First-principles data

1. C13H19NO3 [P21]: r2SCAN+rVV10 C 2p electron count per atom (filled states) 2.8, occupied C 2p band centre relative to the VBM -5.09 eV, H 1s electron count per atom (filled states) 0.7, occupied H 1s band centre relative to the VBM -5.49 eV, O 2p electron count per atom (filled states) 4.6, occupied O 2p band centre relative to the VBM -4.21 eV
2. CeY2PuO8 [No. 47]: r2SCAN+U ΔHf -3.48 eV per atom
3. ZrSb [P63/mmc]: r2SCAN+rVV10 wavelength of the dip in R(λ) 640 nm, dip reflectance 41 %
4. Sc4PtIn3 [No. 123]: DFT-r2SCAN average volume per atom 21.3 Å³ per atom
5. LaZr3 [No. 123]: DFT-r2SCAN theoretical band gap Eg 0.00 eV
6. elpasolite Cs2NaLaF6 [Fm-3m]: DFT-r2SCAN Bader partial charge averaged over Cs sites 0.91 e, Bader partial charge averaged over Na sites 0.91 e, Bader partial charge averaged over La sites 2.28 e, Bader partial charge averaged over F sites -0.84 e
7. Y2CoAl3 [No. 166]: DFT-r2SCAN imaginary part of the interband dielectric function at 3 eV 13, imaginary part of the interband dielectric function at 5 eV 10
8. Mg16TiAl12 [No. 217]: DFT-r2SCAN Ti 3d electron count per atom (filled states) 3.0, centre of gravity of the occupied Ti 3d states with respect to the Fermi energy -1.37 eV, Al 3p electron count per atom (filled states) 3.0, centre of gravity of the occupied Al 3p states with respect to the Fermi energy -3.33 eV
9. SrBi2ScO6 [R3]: DFT-r2SCAN Sr-site Vzz 6.25 ×10²¹ V/m², asymmetry parameter η of the Sr EFG tensor 0.00, magnitude of the Sr quadrupole coupling constant 46.1 MHz, highest Sr NQR frequency 7.68 MHz, Sc-site Vzz 1.63 ×10²¹ V/m², asymmetry parameter η of the Sc EFG tensor 0.00
10. CrRu3P2 [No. 26]: DFT-r2SCAN ΔHf -0.52 eV per atom
11. SrCa5Mg3 [No. 193]: DFT-r2SCAN mean atoms-in-molecules (AIM) basin volume for Sr 27.2 Å³, mean atoms-in-molecules (AIM) basin volume for Ca 21.4 Å³, mean atoms-in-molecules (AIM) basin volume for Mg 65.0 Å³
12. Cs2KCdF5 [Immm]: r2SCAN shifted to the HSE06 gap refractive index in the long-wavelength limit 1.50, ε∞ 2.24, refractive index at a wavelength of 589 nm 1.51, optical anisotropy Δn in the long-wavelength limit 0.009, Δn at 589 nm 0.010, Abbe value 73